gaseous SeF, name: selenium monofluoride
functional: ωB97M-V//ωB97X-D3(BJ)
ΔE_relax (cation, neutral geometry → cation geometry): -0.11 eV
E(anion//anion) − E(anion//neutral): -0.13 eV

I2* -> 2 I* on Si-terminated CoSi2(111)
functional: harmonic transition-state theory on RPBE//rev-vdW-DF2
remark: the path may rise further; only an estimate, as no saddle converged
log₁₀ of the forward rate constant k_f (s⁻¹) at 200 °C: 12.2
log₁₀ of the forward rate constant k_f (s⁻¹) at 300 °C: 12.2
log₁₀ of the forward rate constant k_f (s⁻¹) at 400 °C: 12.2
common logarithm of the rate constant of the back reaction in s⁻¹ per site, at 300 °C and unit coverages: 0.0
reactive sticking coefficient at 300 °C (log10): 0.0

gaseous W(NH2)2, name: diamidotungsten
functional: ωB97M-V//ωB97X-D3(BJ)
remark: a ground state's spin is unsure
ΔE_elec(triplet − quintet): -0.04 eV

bare W(110), reaction HfCl4 → HfCl3* + Cl* at a full inhibitor layer of methanethiol (bound by MeSH → CH3S* + ½ H2; 8.1 per nm²), less one molecule per cell,, 1.48 nm² cell, gas at 10 Pa
functional: transition-state theory on rev-vdW-DF2//r²SCAN+rVV10
remark: not checked against measurements; a higher saddle may lie on the way; a lower path may exist; a product has no bond to the surface, and might desorb; an unconfirmed saddle; other bonds change too; the inhibitors move aside, over an unknown barrier; the reference layer relaxed to a lower form; with estimated vibrations
log10(k_rev/s⁻¹) at 250 °C: 11.6

α-alumina (R-3c, rhombohedral), Fe_Al, charge -2, spin 3/2, about C3 symmetry, nucleus: Al with 6 O at 1.77 to 2.03 Å, 3.1 Å from the atom with the most spin, mean of 3 alike
functional: PBEsol on HSE06 geometries
remark: the isotropic part lacks core polarization
isotropic ²⁷Al HFCC: 0.54 MHz
axial part b of the aluminum-27 hyperfine interaction (A∥ = A_iso + 2b): 0.67 MHz

NH2N(ads) → NH2(ads) + N(ads) on the Ir(211) surface
functional: rev-vdW-DF2
remark: this method missed its lab check
forward barrier E_a,fwd, referenced to the adsorbed reactant: 0.59 eV

non-crystalline In–Ga–Zn oxide with [In]:[Ga]:[Zn] = 2:2:1, O atom (bonded to 2 In and 1 Zn; 2.87 Å from the defect) at interstitial H (charge -1; as H on metal; nearest metals Ga at 1.6 Å, In at 2.7 Å, Zn at 2.8 Å, In at 3.1 Å and Ga at 3.5 Å)
functional: r2SCAN
remark: such values missed their lab check; a learned potential made the glass; usually not the lowest form at this charge; includes a lasting rearrangement of the glass
¹⁷O quadrupolar coupling constant C_Q: 5.68 MHz
quadrupolar asymmetry: 0.55

H-terminated Si(111) with one H per top-layer Si atom, etch step (*Si)SiHF2 → *SiF + SiHF(g) (SiHF leaving), cell area 1.15 nm²
functional: HSE06-D3(BJ)//r²SCAN+rVV10
remark: r2SCAN+rVV10 missed its lab check on desorption
ΔE_rxn including desorption of the products: 2.98 eV